{"formula": "CsCO2N5", "sg": "C2/c", "xc": "DFT-r2SCAN", "shear modulus μ [GPa]": 6, "modulus of elasticity [GPa]": 17}
{"formula": "Rh5Cr", "sg": "C2/m", "xc": "DFT-r2SCAN", "calculated band gap [eV]": 0.00}
{"formula": "TaGe2", "sg": "Pnma", "case": "(001) surface plane", "xc": "DFT-r2SCAN", "vacuum work function [eV]": 4.45}
{"formula": "GaNi9Y2", "sg": "Cmmm", "xc": "DFT-r2SCAN", "formation energy per atom [eV per atom]": -0.38}
{"formula": "PtCa2N2", "sg": "C2/m", "xc": "DFT-HSE06", "calculated minimum direct band gap [eV]": 2.27, "calculated fundamental gap including spin–orbit effects [eV]": 1.67}
{"formula": "IrLaGeO", "sg": "P4/nmm", "xc": "DFT-r2SCAN", "elongation ratio of the Wulff shape": 1, "equilibrium crystal shape (ECS) flatness": 1.25, "dominant facet family's share of the equilibrium crystal shape (ECS) area [%]": 46, "area-weighted mean surface energy from the Wulff construction [J m-2]": 1.21, "5 nm particle formation energy [eV per atom]": -1.822, "sphericity of the equilibrium crystal shape": 0.93}
{"formula": "CuNiFeGe2", "sg": "Pmma", "case": "(012) surface plane", "xc": "DFT-r2SCAN", "γ_surf [J m-2]": 1.51}
{"formula": "Cd5TeSe4", "sg": "P3m1", "xc": "r2SCAN+rVV10", "shallow-donor binding energy in the hydrogenic effective-mass approximation [meV]": 13.5, "effective Bohr radius of a hydrogenic donor [angstrom]": 53.6, "static dielectric constant for point-charge screening": 9.9}
{"formula": "Ba8PbW16O51(TeO3)7", "sg": "Cm", "xc": "DFT-r2SCAN", "volume per atom [Å3/atom]": 14.9}
{"formula": "Tc2NbZr", "sg": "Fm-3m", "case": "(211) surface plane", "xc": "DFT-r2SCAN", "γ_surf [J m-2]": 2.80}
{"formula": "YZr3N4", "sg": "R-3m", "xc": "DFT-r2SCAN", "volume per atom [Å3/atom]": 12.6}
{"formula": "Pt4Y2Tm3", "sg": "P2_1/c", "xc": "DFT-r2SCAN", "mean formation energy of a set of vacancies [eV]": 1.44}
{"formula": "Mn13Ge2", "sg": "P-1", "xc": "DFT-PBEsol", "remark": "the magnetic order is undecided", "net magnetization [μB per atom]": 0.03}
{"formula": "La7LuCu16O32", "sg": "C2", "xc": "DFT-HSE06", "calculated band gap [eV]": 2.09}
{"formula": "Li3LaAs2", "sg": "P-3m1", "xc": "DFT-r2SCAN", "calculated band gap [eV]": 0.81}
{"formula": "3R-NbSe2", "sg": "R3m", "case": "no spin", "xc": "r2SCAN+rVV10", "theoretical density [g/cm³]": 6.25, "cohesive energy [eV per atom]": 5.05, "N(EF) [per eV per atom]": 0.915, "experiment": "NbSe2 (4H): density 6.46 g/cm³"}
{"formula": "HgAg2SiTe2Se2", "sg": "C2", "case": "(110) surface plane", "xc": "r2SCAN+rVV10", "γ_surf [J m-2]": 0.40}
{"formula": "Li3Sb17S27", "sg": "P1", "xc": "an optimally tuned hybrid (PBE-based)", "tuned SR EXX fraction [%]": 25.0, "quadratic spread of the Wannier function used to tune the functional [Å²]": 2.21}
{"formula": "CdGaSbTe", "sg": "Pmn21", "xc": "HSE06+D3", "volume per atom [Å3/atom]": 30.3}
{"formula": "Ba15SnO4F24", "sg": "Cm", "case": "(010) surface", "xc": "DFT-r2SCAN", "γ_surf [J m-2]": 0.42}
{"formula": "Ba8MgZn15O24", "sg": "Fmm2", "xc": "r2SCANh", "net magnetization [μB per atom]": 0.00}
{"formula": "bixbyite In2O3", "case": "Co_i center", "xc": "r2SCAN, against HSE06's band edges", "min(ET − EV, EC − ET) for the deepest defect level [eV]": 1.02}
{"formula": "CoMoP", "sg": "Pnma", "case": "(012) surface plane", "xc": "DFT-r2SCAN", "vacuum work function [eV]": 4.33}
{"formula": "anti-K2NiF4-type K4OBr2", "xc": "r2SCAN+rVV10", "bulk modulus [GPa]": 20}
{"formula": "BiGa2Te", "sg": "P4/mmm", "xc": "DFT-PBEsol", "formation energy per atom [eV per atom]": -0.05}
{"formula": "Zr3SiO", "sg": "Cmcm", "xc": "DFT-r2SCAN", "theoretical density [g/cm³]": 6.40, "energy relative to competing phases [meV per atom]": 18, "cohesive energy [eV per atom]": 6.56, "N(EF) [per eV per atom]": 0.32}
{"formula": "AgRb3Si4", "sg": "Pmmn", "xc": "DFT-r2SCAN", "formation energy per atom [eV per atom]": -0.11}
{"formula": "Ga6Pt4Th", "sg": "P-6m2", "xc": "DFT-r2SCAN", "volume per atom [Å3/atom]": 17.1}
{"formula": "Nb2SrRb2O7", "sg": "Fmm2", "xc": "DFT-HSE06", "calculated band gap [eV]": 3.24}
{"formula": "Ga3LaCaOS6", "sg": "Cmm2", "case": "(100) surface plane", "xc": "DFT-r2SCAN", "γ_surf [J m-2]": 0.70}
{"formula": "SbTeSe4", "sg": "P2/m", "xc": "r2SCAN+D4", "volume per atom [Å3/atom]": 27.2}
{"formula": "InI2Br", "sg": "P1", "case": "(1-10) surface plane", "xc": "r2SCAN+rVV10", "γ_surf [J m-2]": 0.21}